First-principles data

Calculations on atomic F adsorbed on bare Re(0001) (coverage 0.95 per nm²) with r2SCAN+rVV10 yield a shortest bond from adsorbate F to surface Re of 2.21 Å.